amorphous InGaZnO4, O atom (neighbours Ga at 1.81 Å (which has 4 O), Zn at 1.96 Å (4 O), Zn at 1.96 Å (4 O); 2.81 Å from the defect) at an O vacancy (charge 0; the missing O was bonded to 1 In, 1 Ga and 2 Zn; nearest metals In at 1.7 Å, Ga at 1.7 Å, Zn at 2.4 Å, Zn at 2.8 Å and In at 3.6 Å), 1 eV broadening, energy scale calibrated to ZnO's measured peak | LAK with a full core hole on r²SCAN geometries (remark: such values missed their lab check; a learned potential made the glass) | location of the 5th of 5 maxima in the O K-edge absorption cross-section 544.8 eV
α-cristobalite SiO2(101) surface with 4.9 Si-CH3 groups per nm², C atom (in CO; bonded to O, and to C and Si of the surface) of reacted CO (turned into C2H3O (with CH3 from the slab, on Si)), adsorbate coverage of 0.61 per nm² | r²SCAN ΔSCF on r²SCAN+rVV10 geometries (remark: its lab check passed, but had no case like this; other products may be lower; less sure, as electrons probably drifted into a level that the hole pulls down) | C 1s XPS binding energy referred to the vacuum level of the surface before adsorption and calibrated to a single measured peak 291.86 eV